Simulation summary

wurtzite AlN (P6_3mc), As incorporated on the Al sublattice (As(Al)), charge -1, spin 1/2, about Cs symmetry, nucleus: Al with 4 N at 1.87 to 1.88 Å, 3.2 Å from the atom with the most spin, mean of 2 alike | r2SCAN on HSE06 geometries (remark: this charge is never the stable one; the isotropic part lacks core polarization) | isotropic hyperfine parameter a for ²⁷Al 5.55 MHz | ²⁷Al anisotropic hyperfine constant b (A∥ = a + 2b) 0.60 MHz
bixbyite In2O3, Fe incorporated on the In sublattice (Fe(In)), charge 0, spin 5/2, on the In site with 6 O at a mean 2.19 Å, about C2 symmetry, nucleus: O with 1 Fe at 2.09 Å and 3 In at 2.16 to 2.24 Å, 2.09 Å from the atom with the most spin, mean of 2 alike | r2SCAN on HSE06 geometries | ¹⁷O CQ 1.83 MHz | net spin within the atom's Voronoi cell 0.121 electrons
CsCl-type LiAg | r2SCAN + Boltzmann transport (remark: this method missed its lab check) | electron-phonon resistivity ρe-ph at T = 295 K 7.54 uOhm cm | electron-phonon resistivity ρe-ph at T = 373 K 9.71 uOhm cm | electron-phonon resistivity ρe-ph at T = 673 K 17.9 uOhm cm
monoclinic ScAl7N8 (Cm), Ag incorporated on the Sc sublattice (Ag(Sc)), an ordered alloy | r²SCAN | net atomic charge of Ag from Bader analysis, defect charge state +2 0.83 e | net atomic charge of Ag from Bader analysis, defect charge state +1 0.75 e | net atomic charge of Ag from Bader analysis, defect charge state 0 0.67 e | net atomic charge of Ag from Bader analysis, defect charge state -2 0.31 e